DFT-r2SCAN predicts that the 10 non-hydroxyl O atoms (those within 4 Å of the defect) at interstitial H (charge -1; as a hydroxyl; nearest metals Zn at 2.2 Å, In at 2.6 Å, Ga at 2.6 Å, In at 2.7 Å and In at 2.8 Å) in amorphous InGaZnO$_{4}$ cooled from the melt at 3 K/ps (remark: not checked against measurements; a learned potential made the glass; metals trap two of the electrons, and in HSE06 such forms are almost never as stable as charge +1; includes a lasting rearrangement of the glass; without the cell's charged background, about 0.2 eV higher per unit of positive charge) has an average defect-induced change in the initial-state O 1s binding energy of the same atoms of 0.02 eV.